Calculated properties

ScZrMnCo3 (20-25) (No. 160)
functional: r²SCAN
γ_surf: 2.17 J/m^2

ordered In0.75Ga0.25Te (100) (No. 121)
functional: RPBE
γ_surf: 0.03 J/m^2

SrAg5 (10-10) (No. 191)
functional: r²SCAN
γ_surf: 0.81 J/m^2

HfCo2B2 (I4/mmm), (001) surface, no spin
functional: r²SCAN
γ_surf: 2.91 J/m^2

Y3Ge2 (301) (No. 127)
functional: r²SCAN
γ_surf: 1.26 J/m^2

Nd8YCr7O24 (02-3) (No. 2)
functional: r2SCAN+U
γ_surf: 1.44 J/m^2

CdBeSi2N4 (I-4), (110) surface
functional: r²SCAN
γ_surf: 1.96 J/m^2

BaB4Se7 (Pmn21), (100) surface
functional: r²SCAN
γ_surf: 0.47 J/m^2

NdZnPO (10-14) (No. 166)
functional: r²SCAN
γ_surf: 0.69 J/m^2

CaPdIn5 (113) (No. 123)
functional: r²SCAN
γ_surf: 0.69 J/m^2

YNi4In6 (213) (No. 121), spin polarisation off
functional: r²SCAN
γ_surf: 1.32 J/m^2

Hf15AuC8N8 (01-1) (No. 1)
functional: r²SCAN
γ_surf: 2.18 J/m^2

Ca2AgSn2 (C2/m), (10-1) surface
functional: r²SCAN
γ_surf: 0.76 J/m^2

Nb2PtTe6 (2-1-12) (No. 162)
functional: r2SCAN+rVV10
remark: perhaps lowered by a distortion
γ_surf: 0.20 J/m^2

V2FeSi (Ama2), (101) surface
functional: r²SCAN
γ_surf: 2.45 J/m^2

Ti4TaAl3 (321) (No. 140)
functional: r²SCAN
γ_surf: 2.07 J/m^2